DFT results

formula & symmetry & case & functional & remark & result \\
\hline
parallel-plate capacitor of wurtzite-type Al$_{0.86}$Sc$_{0.14}$N(0001) with both Ni(111) plates grounded & - & single-domain film of 8 cation layers, minority cations ordered in zigzag chains, sharp interfaces, fcc Ni electrodes strained to the film lattice & LDA on r²SCAN+rVV10 geometries & the same calculation in r2SCAN+rVV10 missed its lab check; includes any change in the interface's bonding & change in the electron barrier on polarization switching (pointing away from the electrode minus toward it) -0.23 eV \\
shorted capacitor of tetragonal (P42/nmc) Hf0.5Zr0.5O2 (100) between O-ended RuO2(100) electrodes & - & 8 cation planes thick, ordered alloy, clamped to the polar phase's lattice, pseudocubic indices, fourfold axis in the plane along the polar phase's long axis, rutile RuO2 strained to fit the film, abrupt single-domain model & LDA on r²SCAN+rVV10 geometries & not checked against measurements; an electrode reconstructed & out-of-plane electric field in the film (magnitude) 0.3 MV/cm \\
NiSi & Pnma & free-standing 1.28 nm thick (100) film, 20 atomic layers, both faces Si-terminated and cut 0.87 Å above the next Ni layer, with 5.4 N atoms/nm² adsorbed in an ordered layer on the top face & r2SCAN meta-GGA & partly reconstructed from the ideal cut; magnetic here, unlike the bulk, perhaps spuriously & height of N above the film's highest atom 0.35 Å; shortest distance from adsorbed N to Si 1.79 Å; shortest distance from adsorbed N to Ni 1.97 Å \\
layered hexagonal AlN with Zr donors on 6.25% of the cation sublattice and compensating metal-site vacancies on 2.08% of it, flat layers imposed & - & wz (0001) in-plane lattice, ε$_∥$ = 0%, 1 SQS, Al$_{44}$Zr$_3$N$_{48}$ & r²SCAN+rVV10 & - & effective coordination number of Al 3.6; mean bond length of Al 1.837 Å; effective coordination number of Zr 4.2; mean bond length of Zr 2.026 Å; effective coordination number of N 3.5; mean bond length of N 1.845 Å \\
Si$_{30}$C$_{10}$O$_{55}$H$_{30}$ supercell representing OSG (SiCOH) with 1 terminal methyl per 3 Si & - & reaction Si-CH3 + H2S → Si-SH + CH4 of one molecule with one Si-CH3 bond, cleavage product of one typical scissile bond (1.84 Å), from attack at Si bearing 3 O and 1 C, leaving-group C attached to 3 H and 1 Si at 110°, 111° and 111° to the original bond & r²SCAN+rVV10 & the glass is a bond-switching model & distance from the attacked Si to the molecule's S 2.12 Å \\
Ir & #225 & decohesion at a (111) layer of gold atoms substituting for iridium, Au areal density 3.91 nm⁻², i.e. 1 per 4 in-plane primitive cells, uncharged cell, interlayer spacing 2.22 Å at the cut & PBEsol on rescaled r²SCAN geometries & the same calculation in r2SCAN missed its lab check & change in the relaxed work of separation per Au atom (its segregation energy from the crystal to the new surface, negative if it embrittles) -1.38 eV; relative change in the relaxed work of separation (from the pure crystal's) -16.4 % \\
InGaZnO4 & P2/m & Sn on Ga's site next to a vacancy of In, with its cations ordered, on the In site with 6 O neighbours at a mean 2.19 Å, net spin 1 μB at charge -1 and 0 μB at charge -2 & DD-r²SCAN & the same atoms are lower as another defect; from an extrapolated curve; such barriers missed their lab check, and real ones can be far lower & classical capture barrier from the configuration-coordinate curves (hole capture at charge -2) 0.14 eV \\
F atom adsorbed on the Hf/N-terminated (100) surface of HfN & - & - & rev-vdW-DF2 & this method missed its lab check on binding energies & harmonic free energy of adsorption at 10 Pa (200 °C) -5.32 eV; harmonic free energy of adsorption at 10 Pa (300 °C) -5.11 eV; harmonic free energy of adsorption at 10 Pa (400 °C) -4.90 eV \\
bare Mo(110) & - & band of the C-H stretch of CH3 bonded to C (one mode per cell) at the reacting site after the step Pt(MeCp)Me3 → Pt(MeCp)Me2* + Me*, 1.1 nm² cell & DFT (PBEsol) & other bonds also changed, which the equation doesn't show; the product may have lower forms & mean length of the stretching bonds 1.106 Å \\
Ru_6 adsorbed on Cl-covered α-cristobalite SiO$_2$(101) (4.9 Cl/nm²) & - & most stable configuration found, no reaction with the surface & r²SCAN+rVV10 & this method missed its lab check; may include a change of the surface itself; rests on an intact structure that is metastable against reacting with the surface; the program warned about an electronic state & binding energy per atom against isolated adatoms (positive if bound) 2.66 eV; energy to detach one atom as an isolated adatom 4.34 eV; energy per atom relative to the bulk metal 3.10 eV; binding energy per atom against free atoms (positive if bound) 3.57 eV; energy to split into adsorbed clusters of 4 and 2 atoms 5.83 eV; energy to split into adsorbed clusters of 3 and 3 atoms 6.14 eV \\
ferroelectric orthorhombic HfO$_2$ & - & Ta-on-Hf substitution, charge 0, spin 1/2, about C1 symmetry, nucleus: O with 2 Hf at 2.04 to 2.15 Å and 1 Ta at 2.10 Å, 2.1 Å from the atom with the most spin & DD-PBE0 on HSE06 geometries & the electron may be partly the host's own & isotropic ¹⁷O hyperfine coupling a 3.33 MHz; axial ¹⁷O hyperfine coupling b (A∥ = a + 2b) -2.14 MHz; quadrupole coupling eQVzz/h of ¹⁷O 2.25 MHz; net spin on the atom (in its Voronoi cell) 0.025 electrons \\
Na$_2$Si$_2$O$_5$ (amorphous) & - & one Ar atom, lowest-energy interstitial site of one cell, centre 3.01 Å from the nearest pristine host atom, shortest contact with the host Ar···Na 3.04 Å & r²SCAN+rVV10 & not checked against measurements; a learned potential made the glass & solution energy (from the free gas, negative if bound) -0.25 eV; zero-point correction to the solution energy 0.01 eV \\
zinc blende GaN co-doped with 12.5% Be and 12.5% Sn on the cation sites & - & stress-free, Ga$_{36}$Be$_6$Sn$_6$N$_{48}$ SQS supercell, one configuration & r²SCAN+rVV10 & - & mean Bader charge of Ga 1.64 e; mean Bader charge of Sn 2.00 e; mean Bader charge of Be 1.73 e; mean Bader charge of N -1.70 e \\
Al$_3$Ru$_2$ & #139 & isolated 2.14 nm thick (001) slab, 15 atomic planes, both surfaces ending in Al 1.26 Å above the adjacent Ru plane as cut & PBEsol on rescaled r²SCAN geometries & - & density of states at the Fermi level 0.221 states/(eV atom) \\
Si0.5Ge0.5(100)-(2×1), with one H on each dimer atom & - & etch step (*Ge)(*Si)(*SiH)Ge(OH) + H2O(g) → (*Ge)(*Si)Ge(OH)2 + *SiH2 (H2O breaking the Ge-Si dimer bond), at the Ge that starts bonded to O at 1.81, Si at 2.40, Si at 2.48 and Ge at 2.45 Å, whose 2.48 Å bond breaks, 1.22 nm² cell & HSE06-D3(BJ)//r²SCAN+rVV10 with a ωB97M-V cluster correction & not checked against measurements; one random arrangement of the alloy & adsorption energy before reaction (negative if bound) -0.46 eV; reaction energy (from the separated reactants to the product) -0.41 eV \\
SiF$_3$-NHSi(NH$_2$)$_3$ + HF reaction in water (Si–N bond breaking, silicon nitride cluster model) & - & 1 M etchant, 3 more waters treated explicitly, associative channel & PBE0-D3(BJ)/SMD//B3LYP-D4 & this method missed its lab check; the change with temperature is unreliable; another path, with a much lower barrier, may be taken instead; ωB97M-V's Si-N barriers are far below those from measured etch rates & log10 of the Eyring rate per bond in s⁻¹ (80 °C, 1 mol/L of etchant) 6.0 \\
H-Si(110) surface & - & reaction GeH3SiH3(g) + H* → GeH3* + SiH4(g) (exchange with a surface group; the molecule's Ge atom gives one of its own H atoms to the leaving group, and takes the surface's) at a surface Si atom, 1.25 nm² surface cell & r²SCAN+rVV10 & the saddle covers only part of the step & zero-point correction to the activation barrier (from the adsorbed state) -0.04 eV; zero-point correction to the transition-state energy (relative to the separated reactants) -0.03 eV \\
periclase (MgO) & - & Ga-on-Mg substitution, total spin moment of 1 μB in the 0 charge state and 0 μB in the -1 charge state & r²SCAN + one-dimensional multiphonon theory with HSE06 coupling & one charge is never the lowest (negative U); near or past the s-wave limit, so it only shows fast capture; such values missed their lab check badly, and real capture can be far faster & direct multiphonon capture cross-section at 300 K (electron capture at charge 0) 1.3e-13 cm² \\
the reaction CHNH2* → CHNH* + H* on Si-terminated Mo5Si3(110) & - & - & harmonic transition-state theory on r²SCAN+rVV10//rev-vdW-DF2 & the same calculation in rev-vdW-DF2 missed its lab check on barriers & log10 of the forward rate constant in s⁻¹ (200 °C) 0.7; log10 of the forward rate constant in s⁻¹ (300 °C) 2.9; log10 of the forward rate constant in s⁻¹ (400 °C) 4.5; log10 of the backward rate constant in s⁻¹ (300 °C, per site at unit coverages) -1.7 \\
substitutionally W-doped MgZnO$_2$ (Pmc21, 12.5% of Zn sites, 2.6×10²¹ cm⁻³) & - & ordered alloy, periodic array of neutral dopants, at the undoped r2SCAN lattice, lowest competing form, site symmetry 1 & r2SCAN meta-GGA & not checked against measurements & energy relative to the preferred form with site symmetry m 0.16 eV; mean nearest-neighbor distance of W 2.012 Å; shortest nearest-neighbor distance of W 1.900 Å; longest nearest-neighbor distance of W 2.229 Å; displacement of W from the lattice site 0.33 Å; magnetic moment per dopant 2 μB \\
α-Ge & - & substitutional P dopant adjacent to a substitutional P dopant, total spin moment of 1 μB in the +1 charge state and 0 μB in the 0 charge state & DD-r²SCAN & the pair isn't bound at some charges; such values missed their lab check & vertical emission energy if radiative (electron capture at charge +1) 0.22 eV; vertical photoionization energy (electron release from charge 0) 0.52 eV; vertical emission energy if radiative (hole capture at charge 0) 0.18 eV; vertical photoionization energy (hole release from charge +1) 0.48 eV \\
TiN & Fm-3m & dissolved Cr, rich limits set by the pure elements or spontaneous vacancies, ignoring other compounds & RPBE on r²SCAN geometries & not checked against measurements & equilibrium activation energy of diffusion as an interstitial, from its most stable site (Ti-rich) 6.21 eV; equilibrium activation energy of diffusion as an interstitial, from its most stable site (N-rich) 7.98 eV \\
Ta$_2$O$_5$ (amorphous) & - & reaction Ta-O + HBr → Ta-Br + H-O of one molecule with one Ta-O bond, at the saddle point for one 2.01 Å bond chosen for a low-lying saddle, Ta under attack bound to 5 O, departing O bound to 3 Ta at 100° and 141° from the bond & r²SCAN+rVV10 & a learned potential made the glass; the attacked bond doesn't fully break & Bader charge of the attacked Ta 2.90 e; Bader charge of the leaving O -1.28 e; Bader charge of the molecule's Br -0.34 e; Bader charge of the transferred H 0.35 e \\
uncovered (111) face of In$_2$O$_3$ in its bixbyite form & - & Cl atom (bonded to 2 In of the surface) of reacted SiHCl3 (split into Cl2HSi (on O) and Cl (on In)), adsorption density 0.56 nm⁻² & PBEsol ΔSCF on r²SCAN+rVV10 geometries & not checked against measurements; other products may be lower & core-level Cl 2p3/2 binding-energy shift (relative to Cl bonded to Si in gaseous SiHCl3) -3.19 eV \\